Simulation summary

Crystal	Space group	Case	Theory	Remark	Maximum zone-center phonon frequency (no LO-TO splitting) [cm^-1]
TaMo8	I4/mmm, no. 139	at a pressure of 1.5 GPa	r²SCAN	without LO-TO splitting	281